{"compound": "Ir self-diffusion along the Σ3 (111)[1-10] symmetric tilt grain boundary in fcc Ir", "method": "PBEsol", "remark": "the same calculation in r2SCAN missed its lab check", "vacancy formation energy of Ir [eV]": 1.61, "formation energy E_f of the Ir self-interstitial defect [eV]": 9.52}